Calculated properties

When an As dangling bond (backed by two Ga and one Al) with added SH near the interface of Al2O3 on As-terminated GaAs(001) (1.0 Å into the GaAs from interface 2, the lower As-terminated (001) face of GaAs against Al2O3) is calculated with DFT (r2SCAN) (remark: one site in one model; the site was built around H, so may be tight; a lower structure may be missing; the passivant also bonds to other atoms; not checked against measurements), the binding energy (bound if positive) w.r.t. the free SH radical, p-type limit with E_F at the VBM of GaAs is 1.00 eV, the SH binding energy vs. the free radical, positive when bound, E_F at GaAs mid-gap is 1.42 eV and the binding energy (bound if positive) w.r.t. the free SH radical, n-type limit with E_F at the CBM of GaAs is 1.72 eV. When near-interface Si dangling bond (N3 backbonds) + SH, Si3N4 on polar GaN (a-Si3N4/GaN(000-1) N-face, interface 2, 1.0 Å into the a-Si3N4) is calculated with HISS (remark: one site in one model; the site was built around H, so may be tight; a lower structure may be missing; the passivant doesn't stay bonded at the defect; the defect moves or rebonds away from this site; not checked against measurements), the binding energy (bound if positive) w.r.t. the free SH radical, p-type limit with E_F at the VBM of GaN is 7.25 eV. We ran DFT (r2SCAN) on an O vacancy with added SH near the interface of amorphous SiO2 on amorphous InGaZnO4 (0.8 Å deep in a-InGaZnO4, measured from interface 1) (remark: one site in one model; a lower structure may be missing; the passivant doesn't stay bonded at the defect; includes a wider rearrangement of the stack; an unsure charge correction; not checked against measurements) and found that its BE w.r.t. free SH radical (E_F at amorphous InGaZnO4 VB maximum, positive = bound) is 6.23 eV and its SH binding energy E_b (vs. free radical, positive = bound, E_F at a-InGaZnO4 midgap) is 3.48 eV.